Calculations on Pb2FeBiO6(010) (C2/m) (11.3 Å slab) with DFT-LDA (remark: not the ground state) yield a maximum site-projected spin moment of 2.169 μB.
With HSE, we obtain for Ti2V2GaS8 (Imm2) (remark: doubtful: the run may have ended in a false, metastable or unconverged electronic or spin state) a maximum site-projected spin moment of 0.425 μB.
Calculations on the (010) surface of Ag2MnCr2S6 (C2/m) (5.1 Å film) with r2SCAN+rVV10 (remark: doubtful: the run may have ended in a false, metastable or unconverged electronic or spin state) yield a maximum site-projected spin moment of 3.399 μB.
Calculations on a tungsten-on-silicon substitution in K2NiF4-type C2S (I4/mmm) (site fraction 1/5) with r²SCAN (remark: doubtful: two programs disagree under PBEsol) yield a maximum site-projected spin moment of 0.990 μB.